Calculated properties

Within HSE06, a Ge dangling bond (backed by two Ge and one Si) with N in place of the Ge near the interface of SiO2 on relaxed Si0.25Ge0.75(001) (0.5 Å into the Si0.25Ge0.75 from interface 2) (remark: one site in one model; one charge is only metastable; this method missed its lab check) is found to have an ε(0/-1) − E_VBM, Si₀.₂₅Ge₀.₇₅ of 0.96 eV and an ε(-1/-2) − E_VBM, Si₀.₂₅Ge₀.₇₅ of 1.09 eV.